First-principles data

## 1T-silicon ditelluride, C-for-Si substitution (CSi), 1 in 9
r2SCAN+D3(BJ) results
substitutional energy: 3.51 eV